Computed values

Crystal  Symmetry  System  Theory  Largest displacement of a host atom [Å]
ZnSn2  Fm-3m, cubic  point defect Sn_{i}^{×}, 24 atoms per supercell  r²SCAN  3.153
KSrRhH6  F-43m, cubic  point defect V_{Rh}^{×}, 36 atoms per supercell  r²SCAN  2.202
Sc5Ir6Sn  C2/m, monoclinic  point defect B_{i}^{×}, 24 atoms per supercell  r²SCAN  0.302
KGa  Pnma, orthorhombic  point defect He_{i}^{×}, 32 atoms per supercell  r²SCAN  0.169
TiV3C2P2  P3m1  neutral N interstitial, 32-atom cell  r²SCAN  0.281
BaO8Cl2  Fddd  neutral H interstitial, 44-atom cell  HSE  0.629
Ba2Pd6AlB  C2/m, monoclinic  point defect Ba_{i}^{×}, 30 atoms per supercell  GGA-PBEsol  2.335
ZrPd14Bi  P4/mmm, tetragonal  point defect N_{i}^{×}, 32 atoms per supercell  r²SCAN  0.249